Compound, Space group, System, Method, "κ_ph ∥ c (600 K, BTE, r2SCAN with Hubbard U) [W m-1 K-1]"
samarium orthovanadate, No. 14, temperature: 600, r²SCAN+U, 1.65